According to HSE06 hybrid DFT, C4H4Mn3O10P2 in P-1 has a calculated energy gap of 4.78 eV.